HSE12s run on Mn₂RhB₂ in No. 65 finished: net spin moment = 1.72 Bohr magnetons per atom
r2SCAN+SOC run on HfNb₂N in No. 129, biaxial ε∥ = +1%, (001) plane (remark: doubtful: the average over energy may be far from the value at the Fermi level itself, and can even change the other way) finished: electronic density of states near the Fermi level (within about 0.2 eV) = 0.688 states/eV per atom